{"compound": "silver(111) on lithium fluoride (110) (rock salt structure)", "method": "r2SCAN+rVV10 with HSE06 band edges", "electron barrier [eV]": 6.09}